DFT results

Calculations on Lu2TaNbO8 (Immm) (+1.2% uniaxial strain along [001]) with PBEsol yield a harmonic average of the effective mass of holes over crystal directions of 2.537 m0, an energy difference ΔE with respect to the unstrained lattice of 1.487 meV atom⁻¹ and a uniaxial stress σ (positive in tension) of 3.446 GPa.
With r²SCAN, we obtain for ZrHf2S6 (P-3m1) a harmonic average of the effective mass of holes over crystal directions of 0.756 m0.
Calculations on SrBaTi$_2$O$_6$ (No. 123) ((001) plane strained biaxially by -2%) with r²SCAN+D3(BJ) yield a harmonic average of the effective mass of holes over crystal directions of 1.169 m0, an energy difference ΔE with respect to the unstrained lattice of 12.50 meV atom⁻¹ and an average in-plane stress (tensile positive) of -8.537 GPa.
With mBJ, we obtain for Mg2SnGeN4 (Pc) (+2% biaxial strain in the (001) plane, other dimensions held) a harmonic average of the effective mass of holes over crystal directions of 0.770 m0.
Calculations on Al$_3$B$_5$N$_8$ (No. 25) with rev-vdW-DF2 (remark: doubtful) yield a harmonic average of the effective mass of holes over crystal directions of 1.228 m0.
Calculations on InGaAl2O6 (Cm) (-3% [100] uniaxial strain) with PBE (remark: doubtful) yield a harmonic average of the effective mass of holes over crystal directions of 0.924 m0.
With rVV10, we obtain for CrMo$_3$O$_{12}$ (No. 6) (ε_[010] = +0.5%, uniaxial) a harmonic average of the effective mass of holes over crystal directions of 1.875 m0, an energy difference ΔE with respect to the unstrained lattice of 0.189 meV atom⁻¹ and a uniaxial stress σ (positive in tension) of 0.928 GPa.
With vdW-DF-C09, we obtain for WMoO$_6$ (No. 38) (shear strain of +2.25% between the [010] and [001] directions) (remark: doubtful) a harmonic average of the effective mass of holes over crystal directions of 1.545 m0.
Calculations on Ga$_3$AlN$_4$ (No. 156) with PBEsol+D3 yield a harmonic average of the effective mass of holes over crystal directions of 0.533 m0.
Calculations on selenium(IV) oxide (No. 26) ((001) plane strained biaxially by +2%) with PBE+D3(BJ) yield a harmonic average of the effective mass of holes over crystal directions of 2.754 m0, an energy difference ΔE with respect to the unstrained lattice of 2.287 meV atom⁻¹ and an average in-plane stress (tensile positive) of 1.314 GPa.
With revTPSS, we obtain for Sr2HfTiO6 (P4/mmm) (remark: doubtful) a harmonic average of the effective mass of holes over crystal directions of 1.228 m0.
Calculations on In$_5$Ga$_3$Se$_5$S$_3$ (No. 6) ((001) plane strained biaxially by +2%) with PBE+D3(BJ) (remark: doubtful: the gap is so narrow that the bands may be inverted) yield a harmonic average of the effective mass of holes over crystal directions of 0.104 m0.
Calculations on an ultrathin sheet of Ga$_2$Te$_2$ClI (under an in-plane biaxial strain of +3%) with PW91 yield a harmonic average of the effective mass of holes over crystal directions of 0.436 m0.
Calculations on Al7P4As2Sb (Cm) with PBE+D3(BJ) yield a harmonic average of the effective mass of holes over crystal directions of 0.355 m0.
With r²SCAN, we obtain for an ultrathin sheet of CdSeMoO$_6$ (under an in-plane biaxial strain of -3%) (remark: doubtful) a harmonic average of the effective mass of holes over crystal directions of 3.539 m0.
Calculations on GeSi$_3$O$_8$ (No. 143) (uniaxial ε_[0001] = +1.6%, ε$_⊥$ = 0) with PBE+D3(BJ) yield a harmonic average of the effective mass of holes over crystal directions of 1.931 m0.
With mBJ, we obtain for hafnium zirconate (No. 115) a harmonic average of the effective mass of holes over crystal directions of 1.587 m0.
Calculations on Cs$_3$TaO$_8$ (No. 121) with r²SCAN (remark: doubtful) yield a harmonic average of the effective mass of holes over crystal directions of 5.201 m0.
With SCAN, we obtain for Pb$_2$AsVO$_6$ (No. 38) a harmonic average of the effective mass of holes over crystal directions of 0.557 m0.
With PBE+U, we obtain for NaBiHf$_2$O$_6$ (No. 123) (remark: doubtful) a harmonic average of the effective mass of holes over crystal directions of 1.669 m0.
Calculations on PbGeSi$_4$N$_8$ (No. 216) with GLLB-SC (remark: doubtful) yield a harmonic average of the effective mass of holes over crystal directions of 0.936 m0.
With PBEsol, we obtain for antifluorite K2Se (Fm-3m) (+3% biaxial strain in the (001) plane) (remark: doubtful) a harmonic average of the effective mass of holes over crystal directions of 2.921 m0.
Calculations on GaAlSb2 (R3m) with AM05 (remark: doubtful: the gap is so narrow that the bands may be inverted) yield a harmonic average of the effective mass of holes over crystal directions of 0.076 m0.
Calculations on Mo$_3$WS$_8$ (No. 44) (ε_[001] = +0.75%, uniaxial) with PBE+D3(BJ) yield a harmonic average of the effective mass of holes over crystal directions of 0.684 m0, an energy difference ΔE with respect to the unstrained lattice of 0.612 meV atom⁻¹ and a uniaxial stress σ (positive in tension) of 1.638 GPa.
Calculations on In$_5$PAs$_4$ (No. 160) with r²SCAN+D3(BJ) (remark: doubtful: the gap is so narrow that the bands may be inverted) yield a harmonic average of the effective mass of holes over crystal directions of 0.057 m0.
With PBEsol, we obtain for HfZr3O8 (Amm2) (-1.5% biaxial strain in the (001) plane) a harmonic average of the effective mass of holes over crystal directions of 1.196 m0.
With GLLB-SC, we obtain for WMoS$_2$Se$_2$ (No. 6) a harmonic average of the effective mass of holes over crystal directions of 0.780 m0.
Calculations on Sr2CrN3 (P-1) (at 12 GPa) with r²SCAN (remark: doubtful) yield a harmonic average of the effective mass of holes over crystal directions of 2.652 m0.
Calculations on W$_3$MoO$_{12}$ (No. 99) with PBE (remark: doubtful) yield a harmonic average of the effective mass of holes over crystal directions of 1.653 m0.
Calculations on As$_4$P$_3$Cl$_3$ (No. 7) (biaxially strained by +2.25% in the (001) plane, cell otherwise fixed) with PBE+D3(BJ) yield a harmonic average of the effective mass of holes over crystal directions of 1.613 m0.
With LDA, we obtain for ScSnSe2I (I-4m2) a harmonic average of the effective mass of holes over crystal directions of 0.194 m0.
Calculations on In2GaAlP4 (P-4m2) (+1% biaxial strain in the (001) plane, other dimensions held) with PBEsol yield a harmonic average of the effective mass of holes over crystal directions of 0.198 m0, an energy difference ΔE with respect to the unstrained lattice of 2.243 meV atom⁻¹ and an average in-plane stress (tensile positive) of 1.616 GPa.